First-principles data

Calculations on AuPd5Y2 (I4/mmm) with r²SCAN yield an average partial charge on yttrium by Bader partitioning of 1.75 e, an average partial charge on palladium by Bader partitioning of -0.56 e and an average partial charge on gold by Bader partitioning of -0.72 e.

Calculations on PdZrTe2 (P21/c) with r²SCAN+rVV10 yield an average Bader volume of Pd of 19.6 Å3, an average Bader volume of Zr of 14.6 Å3 and an average Bader volume of Te of 36.9 Å3.

With r²SCAN, we obtain for UCe2Ba3N6 (C2/m) an average Bader volume of Ba of 24.8 Å3, an average Bader volume of Ce of 17.6 Å3, an average Bader volume of U of 16.5 Å3 and an average Bader volume of N of 15.5 Å3.

Calculations on CsGdS2 (P63/mmc) with r²SCAN+rVV10 yield a density of states effective mass for electrons of 1.0 m_e, an effective density of states for electrons at T = 300 K of 2.5e+19 cm⁻³, an energy distance to the next-lowest conduction band with the same spin orientation of 0.00 eV, a hole eff. mass of 1.5 m_e, a hole DOS effective mass of 3.9 m_e and a VB effective density of states at 300 K of 1.9e+20 cm⁻³.

Calculations on MnNb2Hf (Immm) with r²SCAN yield a reflectance at 450 nm of 63 %, a reflectance at 550 nm of 61 %, a reflectance at 633 nm of 59 % and a reflectance at 650 nm of 58 %.

Calculations on In2Sr2Ba3 (R-3m) with r²SCAN yield an average partial charge on barium by Bader partitioning of 0.88 e, an average partial charge on strontium by Bader partitioning of 1.18 e and an average partial charge on indium by Bader partitioning of -2.51 e.

With r²SCAN, we obtain for the 193Ir Mössbauer parameters of Ir2TiZrLa2 (Ibam) a δ(Ir) relative to metallic Ir of 2.65 mm/s.

With r²SCAN, we obtain for Sr4Mn3Ge3O15 (P63/m) a Curie temperature of 176 K.

With r²SCAN+rVV10, we obtain for TlRbO (C2/m) an average Bader volume of Rb of 26.6 Å3, an average Bader volume of Tl of 32.9 Å3 and an average Bader volume of O of 14.9 Å3.

Calculations on Sn2CuMn2 (Pmma) with r²SCAN yield a shear elastic modulus of 41.3 GPa, an E of 105 GPa, a Poisson ratio (ν) of 0.27, a theoretical density of 7.71 g/cm3, a bulk modulus B of 76.0 GPa and a universal elastic anisotropy index of 0.89.

With r²SCAN, we obtain for rammelsbergite (NiAs2) (Pnnm) a ρλ along the worst axis of 18.7 ×10⁻¹⁶ Ω m².

With r²SCAN+U, we obtain for TiOF (P2/m) a largest local spin moment inside an integration sphere of 0.60 Bohr magnetons.

With r²SCAN, we obtain for AlZn2AgS4 (I-42m) a S quadrupolar coupling magnitude of 7.38 MHz and a highest ν_NQR(S) of 3.69 MHz.

Calculations on Na4Ni5P6O22 (P21/c) with r²SCAN+U yield a magnetization M of 0.05 μB per atom.

Calculations on CeNa2Rb2O4 (C2/m) with r²SCAN yield a Na quadrupolar coupling magnitude of 4.22 MHz, a highest ν_NQR(Na) of 2.34 MHz, an electric field gradient Vzz at Ce of 21.7 ×10²¹ V/m² and an asymmetry parameter of the electric field gradient at Ce of 0.01.

Calculations on cotunnite-type BaBrCl with r²SCAN+rVV10 yield a density of states effective mass for electrons of 0.62 m_e, an effective density of states for electrons at T = 300 K of 1.2e+19 cm⁻³, a splitting between the lowest and second-lowest conduction bands of 0.57 eV, a hole eff. mass of 1.9 m_e, a hole DOS effective mass of 2.0 m_e and a VB effective density of states at 300 K of 6.8e+19 cm⁻³.